Simulation summary

Within PBEsol, a neutral Al-on-Co antisite (6-fold site) in Co2Al5 [P63/mmc] (28-atom cell, Co-rich) is found to have a defect formation energy of 4.6 eV.
The neutral rubidium self-interstitial ($\mathrm{Rb_{i}}$) in Cs$_2$RbAlCl$_6$ [Fm$\bar{3}$m, no. 225] (30-atom simulation cell, with respect to the elemental phases) was studied in r²SCAN+rVV10, where its defect formation energy equals 1.2 eV.
Within r²SCAN, a neutral magnesium-site vacancy ($\mathrm{V_{Mg}}$) (8-fold site) in Mg$_3$ZrCu$_4$ [R$\bar{3}$m, no. 166] (32-atom simulation cell, with respect to the elemental phases) is found to have a defect formation energy of 2.0 eV.
A neutral gadolinium-site vacancy ($\mathrm{V_{Gd}}$) in GdPd$_2$O$_4$ [I4$_1$/a, no. 88] (28-atom simulation cell, with respect to the elemental phases) was studied in PBEsol, where its defect formation energy equals 11.6 eV.
Within r²SCAN, a neutral rubidium-site vacancy ($\mathrm{V_{Rb}}$) in RbLiCrO$_4$ [P31c, no. 159] (42-atom simulation cell, with respect to the elemental phases) is found to have a defect formation energy of 6.0 eV.
Within PET-OMat-S (machine-learned potential), a neutral hydrogen-site vacancy ($\mathrm{V_{H}}$) (1-fold site) in Cs$_2$CaH$_4$ [I4/mmm, no. 139] (35-atom simulation cell, with respect to the elemental phases) is found to have a defect formation energy of 0.8 eV.
Within LDA, a neutral tin-site vacancy ($\mathrm{V_{Sn}}$) in SnSCNF [Pnma, no. 62] (40-atom simulation cell, with respect to the elemental phases) (remark: doubtful: it includes the strain energy of another functional's geometry) is found to have a defect formation energy of 4.0 eV.
A neutral strontium-site vacancy ($\mathrm{V_{Sr}}$) (15-fold site) in Sr$_3$Ga$_3$Al$_2$ [P2$_1$/m, no. 11] (32-atom simulation cell, with respect to the elemental phases) was studied in BEEF-vdW (remark: doubtful: it includes the strain energy of another functional's geometry), where its defect formation energy equals 1.9 eV.